| Formula | Symmetry | Case | Method | Result |
|---|---|---|---|---|
| Hf5Se4 | I4/m | (110) surface, film thickness 7.3 Å | r2SCAN | work function 3.38 eV |
| ordered YHf0.5Zr0.5N2 | P2/m | neutral zirconium antisite on the hafnium site (Zr_{Hf}), supercell of 32 atoms | r2SCAN | DOS near EF (about ±0.4 eV) 0.222 states/eV per atom |